First-principles data

C6H4ClNO [#4], (100)-plane biaxial strain: +2%, cell clamped out of plane
functional: rVV10
remark: doubtful
directionally averaged hole effective mass (harmonic mean): 2.419 m₀

Al2TeS4 [#12]
functional: rev-vdW-DF2
directionally averaged hole effective mass (harmonic mean): 0.836 m₀
isotropic shear modulus μ (Hill approximation): 15.77 GPa
E_VRH: 38.34 GPa
Voigt-Reuss-Hill Poisson ratio ν_VRH: 0.215

FePd [#221]
functional: DFT-PBEsol
remark: not the ground state
lattice parameter a: 3.002 Å
density ρ: 9.958 g/cm3
average nearest-neighbor distance ⟨d_NN⟩: 2.600 Å
closest interatomic contact involving palladium: 2.600 Å

Fe2Te3 [#148]
functional: MS-B86bl
remark: doubtful: it includes the strain energy of another functional's geometry
enthalpy of formation: -0.1 eV atom⁻¹

BaFe2Si [#194]
functional: DFT-PBEsol
spin polarisation in the vicinity of the Fermi level: 44.50 %
isotropic shear modulus μ (Hill approximation): 33.82 GPa
E_VRH: 90.06 GPa
stiffness matrix element C11: 221.5 GPa
stiffness matrix element C12: 105.5 GPa
stiffness matrix element C13: 19.79 GPa

KZnAs [#194]
functional: DFT-HSE06
conduction-band effective mass: 0.10 m₀

KLa2MnO5 [#71], up-up-down spin configuration
functional: DFT-HSE06
remark: doubtful: the run may have ended in a false, metastable or unconverged electronic or spin state
computed energy gap: 0.0 eV

CSe2 [#64], pressure: 3 GPa
functional: DFT-r2SCAN
directionally averaged hole effective mass (harmonic mean): 0.462 m₀

Co5Al3 [#156], fixed Cu5Al3 cell
functional: EAM (force field)
stiffness matrix element C44: 36.44 GPa
Voigt-Reuss-Hill Poisson ratio ν_VRH: 0.323
v_L (polycrystal): 4.977 km/s
shear sound speed (polycrystalline): 2.546 km/s
Debye temperature from elastic constants: 354.3 K

C6FI2N3O6 [#5], -1% [001] uniaxial strain
functional: r2SCAN+D3(BJ)
mean atomic volume: 16 Å3/atom

Ag2CdBr2I2 [#1]
functional: DFT-r2SCAN
incompressibility: 14 GPa

SrMg2Te3 [P-3m1]
functional: DFT-HSE06
enthalpy of formation: -1.3 eV atom⁻¹

InGa3S4 [R3m]
functional: HSE06+D3(BJ)
remark: doubtful: it includes the strain energy of another functional's geometry
enthalpy of formation: -0.8 eV atom⁻¹

BaSrGa2F10 [#5]
functional: rSCAN
remark: doubtful: it includes the strain energy of another functional's geometry
enthalpy of formation: -3.5 eV atom⁻¹

InAu2Bi [#38]
functional: DFT-r2SCAN
density of states within about 0.4 eV of the Fermi energy: 0.362 states/eV per atom
total-energy difference E − E(ordered Pmmn): 14.93 meV/atom

Eu2H3F [#164]
functional: DFT-PBEsol
magnetic moment: 2.3 μB per atom